With HSE06 ΔSCF on r2SCAN geometries, we obtain for the C-S pair (C_O–S_O) in low quartz (silica) (charge 0, atom: S with 1 C at 1.78 Å and 2 Si at 2.16 to 2.23 Å, part of the defect) (remark: such values missed their lab check, which had only other elements) a S 2p XPS chemical shift vs. S on the O site (q = 0) of 1.70 eV.

Calculations on the C-vacancy pair (C_S–V_W) in 2H-tungsten disulfide in P6_3/mmc, hexagonal (2H polytype, at the measured lattice, charge 0, atom: S with 1 C at 1.80 Å and 2 W at 2.44 to 2.49 Å, 1.6 Å from the defect) with PBEsol ΔSCF on r2SCAN geometries (remark: such values missed their lab check, which had only other elements) yield a ΔBE(S 2p) vs. defect-free bulk of 0.97 eV.

Calculations on substitutional S in diamond cubic silicon in Fd-3m, cubic (charge +2, atom: S with 4 Si at 2.43 Å, part of the defect) with PBEsol ΔSCF on r2SCAN geometries (remark: such values missed their lab check, which had only other elements; one k-point can split like atoms by about 0.3 eV; less sure, as charge may have moved towards the hole) yield a S 2p XPS chemical shift vs. S on the Si site (q = 0) of 1.26 eV.

With PBEsol ΔSCF on r2SCAN geometries, we obtain for the S-O pair (S_O–O_i) in beta-gallium oxide (charge 0, on the O site with 3 Ga at 1.84 to 1.94 Å, atom: S with 1 O at 1.55 Å and 3 Ga at 2.25 to 2.30 Å, part of the defect) (remark: such values missed their lab check, which had only other elements) a S 2p XPS chemical shift vs. S on the O site (q = 0) of 2.34 eV.

With PBEsol ΔSCF on r2SCAN geometries, we obtain for the S-O pair (S_O–O_i) in monoclinic hafnium oxide (charge -2, on the O site with 3 Hf at 2.04 to 2.14 Å, atom: S with 5 Hf at 2.40 to 3.07 Å and 9 O at 2.60 to 3.01 Å, part of the defect) (remark: such values missed their lab check, which had only other elements) a S 2p XPS chemical shift vs. S on the O site (q = 0) of -0.47 eV.

Calculations on the S-Sn pair (S_O–Sn_Zn) in wurtzite zinc oxide in P6_3mc, hexagonal (charge +2, atom: S with 3 Zn at 2.28 to 2.29 Å and 1 Sn at 2.41 Å, part of the defect) with HSE06 ΔSCF on r2SCAN geometries (remark: such values missed their lab check, which had only other elements) yield a S 2p XPS chemical shift vs. S on the O site (q = 0) of 1.40 eV.

Calculations on S on the Si site in 4H-silicon carbide in P6_3mc, hexagonal (4H polytype, charge 0, on the Si site with 4 C at 1.88 to 1.89 Å, atom: S with 3 C at 1.80 to 1.81 Å, part of the defect) with HSE06 ΔSCF on r2SCAN geometries (remark: such values missed their lab check, which had only other elements) yield a S 2p XPS chemical shift vs. S on the C site (q = +2) of -0.09 eV.

With HSE06 ΔSCF on HSE06+D3(BJ) geometries, we obtain for an S atom (bonded to 3 Mo at 2.39 Å; 1.6 Å into the monolayer MoS2 from the interface) in a stack of a-Al2O3/1L-MoS2 heterostructure (remark: atoms' shifts narrowly missed their lab check; one small model of the interface) a core-level S 2p binding-energy shift (relative to the mean line inside the monolayer MoS2) of 0.01 eV.

With HSE06 ΔSCF on HSE06+D3(BJ) geometries, we obtain for an S atom (bonded to 1 O at 1.57 Å and 3 Mo at 2.36 to 2.38 Å; 1.6 Å from the defect's centre; 1.2 Å into the monolayer MoS2 from the interface) at an O dangling bond (backed by one Si) (charge +1; 0.3 Å into the amorphous SiO2 from the interface) in a stack of a-SiO2/1L-MoS2 heterostructure (remark: atoms' shifts narrowly missed their lab check; one small model of the interface; atoms move off their sites) a core-level S 2p binding-energy shift (relative to the mean line inside the monolayer MoS2 without the defect) of 3.48 eV.

Calculations on an S atom (bonded to 3 W at 2.39 to 2.40 Å; 1.6 Å into the monolayer WS2 from the interface) in a stack of amorphous HfO2 on monolayer WS2 with PBEsol ΔSCF on HSE06+D3(BJ) geometries (remark: atoms' shifts narrowly missed their lab check; one small model of the interface) yield a core-level S 2p binding-energy shift (relative to the mean line inside the monolayer WS2) of 0.01 eV, an initial-state part of the S 2p shift (relative to the mean line inside the monolayer WS2) of 0.01 eV and a final-state (screening) part of the S 2p shift (relative to the mean line inside the monolayer WS2) of 0.00 eV.

With PBEsol ΔSCF on r2SCAN geometries, we obtain for S on N's site next to a vacancy of Al in wurtzite AlN in P63mc (charge -2, atom: S with 3 Al at 2.20 to 2.23 Å, part of the defect) (remark: such values missed their lab check, which had only other elements) a S 2p XPS chemical shift vs. S on the N site (q = +1) of -2.13 eV.

With PBEsol ΔSCF on r2SCAN geometries, we obtain for the vacancy-vacancy pair (V_Mo–V_S) in 2H-molybdenum disulfide (2H polytype, at the measured lattice, charge 0, atom: S with 2 Mo at 2.35 to 2.36 Å, 2.5 Å from the defect) (remark: such values missed their lab check, which had only other elements) a ΔBE(S 2p) vs. defect-free bulk of -1.08 eV.